DFT results

Calculations on Y4Sc2WO12 (P1) with WC (remark: doubtful: it includes the strain energy of another functional's geometry) yield a ΔE_mix vs. R-3 Sc6WO12 and R-3 Y6WO12 of 10.31 meV atom⁻¹.